Computed values

Formula, Case, Method, Wiberg bond order from Ti to the ligand's O on N, Wiberg bond index between Ti and the ligand's carbonyl O, Wiberg bond index (WBI) of the Ti–oxo bond, WBI_min(Ti–OH), Ti–OH Wiberg bond order (highest value)
[TiO(C2H3NO2)(OH)2]2- in aqueous media, "distorted square pyramidal, singlet, ligand bound by 1 O on N and 1 carbonyl O; ligand, in any protonation state: acetohydroxamate", ωB97M-V/SMD//B3LYP-D4 with no outer waters, 0.60, 0.43, 1.62, 0.64, 0.71